{"compound": "Mo(110)-(2×1) with 0.5 ML of O in threefold hollow sites", "system": "Cl atom (in Cl4Si2; bonded to Si; one of 4 alike) of reacted Si2Cl6 (split into Cl4Si2 (on O) and 2 × Cl (on Mo)), surface coverage 0.89 nm⁻²", "method": "r2SCAN ΔSCF on r2SCAN+rVV10 geometries", "remark": "its lab check passed, but had no case like this; other products may be lower", "Cl 2p3/2 binding energy (referenced to the Fermi level, calibrated to one measured line) [eV]": 200.04}
{"compound": "first transition state in the aqueous cleavage of the Ge-S bond of Ge(OH)3-SGeH3 (a cluster model of sulfur-passivated germanium) by HF2⁻", "system": "3 further explicit waters, etchant at 1 mol/L, associative path; at this point: Ge-F forms", "method": "B3LYP-D4/C-PCM", "Ge(central)–S(leaving) bond length [Å]": 2.224, "absolute value of the imaginary frequency [cm^-1]": 90, "Ge-F distance (forming bond) [Å]": 2.461, "attack angle relative to the bond to the leaving group [degrees]": 83}
{"compound": "α-In2Se3-structured Ga2Se3 single layer", "system": "ε_biaxial = -1%, optimised from a polar initial guess, 4-coordinated metal side down and 6-coordinated side up", "method": "HSE06 on r2SCAN+rVV10 geometries", "remark": "not checked against measurements", "calculated energy gap [eV]": 1.9}
{"compound": "low quartz (SiO2)", "system": "defect pair of a substitutional Ge impurity at the Si site and the O self-interstitial, q = +1, S = 1/2, approximately C1 symmetry", "method": "r2SCAN on HSE06 geometries", "total spin-up minus spin-down population of the Ge atoms [electrons]": 0.00, "total spin-up minus spin-down population of the O atoms [electrons]": 1.01, "total spin-up minus spin-down population of the Si atoms [electrons]": 0.00}
{"compound": "[As(C2O4)(OH)] species in an aqueous medium", "system": "trigonal pyramidal, singlet, ligand bound by 2 carboxyl O; ligand, in any protonation state: oxalate", "method": "ωB97M-V/SMD//B3LYP-D4 with no outer waters", "HOMO energy [eV]": -10.730, "lowest unoccupied MO energy (orbital may be spatially diffuse) [eV]": 0.283, "implicit solvation energy [kJ/mol]": -117.8, "net dipole moment [D]": 12.67}
{"compound": "isolated system of one neutral carbon atom and one neutral bismuth atom", "system": "lowest state found, head-on (180° c.m. scattering), c.m. energies", "method": "scalar-relativistic LDA", "remark": "not checked against measurements; lacks spin-orbit coupling, which matters here", "r_min(E = 1 eV) [Å]": 1.503, "r_min(E = 3 eV) [Å]": 1.452, "r_min(E = 10 eV) [Å]": 1.333, "r_min(E = 30 eV) [Å]": 1.155, "r_min(E = 100 eV) [Å]": 0.907}
{"compound": "BPSG with an atomic ratio B:P:Si = 3:2:14 (modeled as Si28B6P4O75)", "system": "reaction P=O + HF → P(F)-OH of one molecule with one P=O bond, at one 1.45 Å bond picked for a low transition state, with the attacked P bonded to 4 O, and the double bond's O to 1 P, at the transition state", "method": "r2SCAN+rVV10", "remark": "the glass is a bond-switching model; other bonds change too; the highest of 2 saddles; a higher saddle may lie on the way", "distance from the attacked P to the double bond's O [Å]": 1.57, "P···F separation of the attacked centre and the guest molecule's F [Å]": 1.95, "distance d(F–H) between the molecule's F and the H being transferred [Å]": 1.98, "distance from the double bond's O to the transferred H [Å]": 0.97}
{"compound": "amorphous oxide with a metal composition of In:Ga:Zn = 2:3:1", "system": "Zn atom (bonded to 4 O at 1.93 to 2.05 Å), defect-free, melt-quenched sample 2", "method": "r2SCAN with semicore states", "remark": "such values missed their lab check; a learned potential made the glass", "C_Q(⁶⁷Zn) [MHz]": 23.2}